{"compound": "In2Ga2N3As", "space_group": "Pm, no. 6", "method": "PET-OMAD-S (machine-learned potential)", "Hill-averaged shear modulus G_H [GPa]": 48.12, "E_VRH [GPa]": 126.3, "highest zone-center phonon frequency of the computed cell [cm-1]": 560.8, "Poisson's ratio (Voigt–Reuss–Hill average)": 0.312, "Vickers hardness predicted by an empirical model [GPa]": 7.266, "polycrystalline longitudinal sound velocity [km/s]": 5.243}
{"compound": "Ca2LaAl9", "space_group": "R-3m, no. 166", "method": "PET-OMat-S (machine-learned potential)", "Hill-averaged shear modulus G_H [GPa]": 39.21, "E_VRH [GPa]": 97.94, "stiffness matrix element C11 [GPa]": 117.5, "stiffness matrix element C12 [GPa]": 35.04, "stiffness matrix element C13 [GPa]": 37.26, "stiffness matrix element C33 [GPa]": 132.0}